An N atom (in C8H26N4Zr; bonded to H, 2 C and Zr; donating an H bond to O) of reacted Zr(NMe2)4 (turned into C8H26N4Zr (with H2 from the slab, on O)) on α-cristobalite SiO2(101) with 4.9 Q³ silanols/nm² (θ = 0.61 nm⁻²) was studied in r²SCAN on r²SCAN+rVV10 geometries (remark: other products may be lower), where its initial-state Bader charge of N (no core hole) equals -1.25 e, its atoms-in-molecules (AIM) charge on N with the core vacancy present and its charge counted equals -1.22 e and its ΔN_Bader of the adsorbate (core-hole state minus ground state, overestimates charge transfer) equals 0.13.

Within r²SCAN on r²SCAN+rVV10 geometries, a surface N atom (bonded to 2 H, and to S of the adsorbate; 1.5 Å above the adsorbate-free surface's top heavy atom) beside reacted atomic S (turned into H2NS (with NH2 from the slab, on Si)) on β-Si3N4(0001) (6.0 NH2/nm², 6.0 NH/nm²) (θ = 0.67 nm⁻²) (remark: other products may be lower) is found to have an initial-state Bader charge of N (no core hole) of -1.17 e and an atoms-in-molecules (AIM) charge on N with the core vacancy present and its charge counted of -1.15 e.